Within r²SCAN+U, Al1 Cr2 O6 V1 (R3) is found to have a bulk modulus of 236 GPa. Cr1 Fe5 Mn2 (I4/mmm) was studied in DFT (r2SCAN), where its occupation n_3d per Cr atom equals 5.0, its occupied Cr 3d band center relative to the Fermi level equals -3.22 eV, its occupation n_3d per Mn atom equals 5.8, its occupied Mn 3d band center relative to the Fermi level equals -1.86 eV, its occupation n_3d per Fe atom equals 6.7 and its occupied Fe 3d band center relative to the Fermi level equals -2.55 eV. Within DFT (r2SCAN), Mg1 Sr4 Zn1 (P4/mmm) is found to have a mean Bader effective charge Q_B of Sr of 0.93 e, a mean Bader effective charge Q_B of Mg of -1.82 e and a mean Bader effective charge Q_B of Zn of -1.89 e. Within r²SCAN+rVV10, La4As3F (Cmmm) is found to have a plasma frequency ω_p of 3.10 eV, a √⟨v_F²⟩ of 4.83 ×10⁵ m/s, a ρ·λ of 26.4 ×10⁻¹⁶ Ω m², a minimum unscreened plasma frequency of 2.95 eV, a largest principal plasma frequency of 3.25 eV and a product of bulk resistivity and mean free path (ρ_0λ) along the optimal axis of 24.7 ×10⁻¹⁶ Ω m². LaMo6Se4S4 (P1) was studied in DFT (r2SCAN), where its V/N equals 20.1 A^3/atom. Within DFT (r2SCAN), As3 Rh4 Sb1 (Pm) is found to have a N_4d(E_F) of Rh in states/(eV·Rh atom) of 0.56, a N_5s(E_F) of Sb in states/(eV·Sb atom) of 0.054, a N_5p(E_F) of Sb in states/(eV·Sb atom) of 0.19, a N_4s(E_F) of As in states/(eV·As atom) of 0.084 and a N_4p(E_F) of As in states/(eV·As atom) of 0.23. Ba3 Bi2 La1 O9 (P3̄m1) was studied in DFT (r2SCAN), where its mean atoms-in-molecules (AIM) basin volume for Ba equals 25.2 Å³, its mean atoms-in-molecules (AIM) basin volume for La equals 17.2 Å³, its mean atoms-in-molecules (AIM) basin volume for Bi equals 13.2 Å³ and its mean atoms-in-molecules (AIM) basin volume for O equals 15.3 Å³. Within r²SCAN+U, Ag2 Cu1 F8 Y1 (P1̄) is found to have a D(E_F) of 0.32 per eV per atom. Within r²SCAN+U, Cu1 O12 P4 Zn1 (C2/c) is found to have an occupation n_3d per Cu atom of 9.1, an occupied Cu 3d band centre relative to the VBM of -3.05 eV, an occupation n_3d per Zn atom of 10, an occupied Zn 3d band centre relative to the VBM of -3.48 eV, an occupation n_3p per P atom of 1.1 and an occupied P 3p band centre relative to the VBM of -6.11 eV. Within hybrid DFT (HSE06), O6 Rh2 Sn1 Tl2 (C2/m) is found to have a computed min. direct gap of 2.09 eV, a computed E_g (with SOC) of 1.81 eV and a computed min. direct gap (incl. SOC) of 1.97 eV. In5 La6 Sr1 (Immm) was studied in DFT (r2SCAN), where its net magnetization equals 0.08 Bohr magnetons per atom. Within r²SCAN+rVV10, Sr2PdPt3Bi4 (P-4m2) is found to have a 400–700 nm absorption cross section per volume of a sphere in water in the small-particle limit of 21 μm²/μm³ and a 700–1350 nm absorption cross section per volume of a sphere in water in the small-particle limit of 7.4 μm²/μm³.